Within PET-MAD-S 1.6 (machine-learned potential), HgInPTe (R3m) (biaxial ε∥ = -1.5%, (10-10) plane) is found to have a cell volume per atom of 29.4 Å3/atom.
ordered CaCuSb₀.₅As₀.₅ (P-6m2) was studied in DFT-PBEsol, where its N(E) within ~0.2 eV of EF equals 0.197 states/eV per atom, its G_VRH equals 39.91 GPa, its polycrystalline Young's modulus (Hill) equals 98.96 GPa, its second-order elastic constant C11 equals 155.7 GPa, its second-order elastic constant C12 equals 55.40 GPa and its second-order elastic constant C13 equals 32.68 GPa.